{"compound": "Ba₂SrY₂Cu₂PtO₁₀", "space_group": "C2/m, monoclinic", "method": "r2SCAN+U+rVV10", "ΔEf [eV/atom]": -2.52}
{"compound": "Sc4AsS3", "space_group": "I4/mmm", "method": "PBEsol", "ΔEf [eV/atom]": -1.87}